- Ga3Br5 [Cc]: r2SCAN+rVV10 volumetric mass density 3.94 g cm⁻³, ΔE vs. competing phases 35 meV atom⁻¹, E_coh 2.81 eV atom⁻¹
- YMn4Fe8 [Fmm2]: r²SCAN volumetric mass density 6.97 g cm⁻³, ΔE vs. competing phases 64 meV atom⁻¹, E_coh 4.16 eV atom⁻¹, DOS at EF 0.69 per eV per atom
- YTi2N2 [Immm]: r²SCAN volumetric mass density 5.13 g cm⁻³, E_coh 6.23 eV atom⁻¹, DOS at EF 0.537 per eV per atom
- tetragonal ZnHfN [P4/nmm]: r²SCAN volumetric mass density 10.64 g cm⁻³, ΔE vs. competing phases 245 meV atom⁻¹, E_coh 5.24 eV atom⁻¹, DOS at EF 0.33 per eV per atom